First-principles data

## alpha-GeTe, Ga replacing Ge, 1/16 substitution
vdW-DF-cx results
remark: doubtful
substitution energy E_sub: -0.01 eV

## ordered Zr₀.₅Ti₀.₅Si (Pmn2₁, No. 31), (100)-oriented surface, 5.6 Å slab
PBEsol results
electron work function: 3.93 eV

## CrSBr (Pmmn, No. 59), atomically thin sheet, layer count 2
LDA results
E_vac − E_CBM: 5.80 eV

## InN, (10-10)-oriented surface, 12.4 Å slab
PBE results
surface energy per unit area: 1.19 J/m^2